Simulation summary

Compound & System & Method & Remark & Shortest bond length Hf-O [Å] & Longest bond length Hf-O [Å] & Bond length Hf-C (to the adsorbate) [Å] & Bond length Hf-F (to the adsorbate) [Å] \\
\hline
bare monoclinic-phase HfO$_2$ (001) substrate & surface Hf atom (bonded to 4 O, and to C and F of the adsorbate; 0.8 Å below the adsorbate-free surface's top heavy atom) beside intact adsorbed hexafluorobutadiene, coverage 0.95 per nm² & r²SCAN+rVV10 & the surface is metastable, as it has a lower form; at best metastable, as a reacted form is lower; a bond of the surface opens & 1.92 & 2.21 & 2.36 & 2.43 \\